DFT-r2SCAN gives Na2LiInCl6 (R3) an E_form of -1.81 eV atom⁻¹. DFT-HSE06 gives BaMg2As2 (I4/mmm) (remark: doubtful: it includes the strain energy of another functional's geometry) an E_form of -1.08 eV atom⁻¹. DFT-r2SCAN gives CdAl4P4Se (R3m) an E_form of -0.72 eV atom⁻¹. SevenNet-l3i5 (machine-learned potential) gives Pt3Au (P4/mmm) an E_form of 0.05 eV atom⁻¹. PET-MAD-S 1.6 (machine-learned potential) gives Ga3Al3P5As (P3m1) an E_form of -0.60 eV atom⁻¹. DFT-r2SCAN predicts that RbRhSe2 (R-3m) has an E_form of -0.84 eV atom⁻¹. r2SCAN+D4+SOC gives Sr4AsP11 (P1) an E_form of -0.73 eV atom⁻¹. DFT-PBEsol predicts that CaSiTeO6 (P312) has an E_form of -2.21 eV atom⁻¹. DFT-PBEsol predicts that K3Ta2NbO9 (P-3m1) has an E_form of -2.69 eV atom⁻¹. DFT-r2SCAN predicts that MgCd2Zn3O6 (R3) has an E_form of -1.66 eV atom⁻¹. DFT-r2SCAN gives AgZn2 (P-3m1) an E_form of 0.00 eV atom⁻¹. optB88-vdW gives Pt3S2Se4 (P-3m1) an E_form of -0.41 eV atom⁻¹. DFT (LDA) predicts that Co2Ga2Ge (P-3m1) has an E_form of -0.37 eV atom⁻¹. DFT-PBEsol predicts that CdHgZn6Te8 (P3m1) has an E_form of -0.35 eV atom⁻¹. DFT-HSE06 gives Rb4PI (R-3m) an E_form of -0.68 eV atom⁻¹. DFT (LDA) gives HfV2Al2In2 (Imm2) (remark: doubtful: it includes the strain energy of another functional's geometry) an E_form of -0.11 eV atom⁻¹. optB88-vdW gives Ba2AuAl2 (R-3m) an E_form of -0.45 eV atom⁻¹. DFT-HSE06 predicts that FeNiZn2 (P4/mmm) has an E_form of -0.12 eV atom⁻¹. DFT-HSE06 gives InGaNBi (Pmn2_1) an E_form of 0.21 eV atom⁻¹. DFT-r2SCAN predicts that Ti3TaNb2Mo3Al3 (Cmm2) has an E_form of -0.32 eV atom⁻¹. DFT-HSE06 predicts that Y3Pd2Al (P4/mmm) has an E_form of -0.85 eV atom⁻¹. As measured, GaAs (F-43m) has a formation enthalpy of -17 kcal/mol (298 K). DFT-r2SCAN predicts that wurtzite gallium arsenide (P6_3mc) has an E_form of -0.45 eV atom⁻¹. rVV10 gives SnMgSe2 (P6_3mc) an E_form of -0.77 eV atom⁻¹. PET-OMat-S+D3(BJ) (machine-learned potential) gives NaAg3ZrSe4 (P-43m) an E_form of -0.64 eV atom⁻¹. SevenNet-0 (machine-learned potential) predicts that Ta3NbMo2 (P4/mmm) has an E_form of -0.22 eV atom⁻¹. DFT-HSE06 gives LaYNiCu (Amm2) (remark: doubtful: it includes the strain energy of another functional's geometry) an E_form of -0.27 eV atom⁻¹. DFT-HSE06 gives Ga3Al2Bi5 (I-4m2) an E_form of -0.03 eV atom⁻¹. DFT-PBEsol gives beta-BaHfP2O8 an E_form of -2.92 eV atom⁻¹. BEEF-vdW predicts that CuAgCoBr4 (I-4) has an E_form of -0.51 eV atom⁻¹. DFT-PBEsol gives CoIn4 (I4/mmm) an E_form of 0.07 eV atom⁻¹. PET-OMAD-S (machine-learned potential) gives TiNbAl2 (Fm-3m) an E_form of -0.17 eV atom⁻¹. r2SCAN+rVV10 gives Zr3CuPtNiAl3 (P-6) (remark: doubtful: it includes the strain energy of another functional's geometry) an E_form of -0.78 eV atom⁻¹.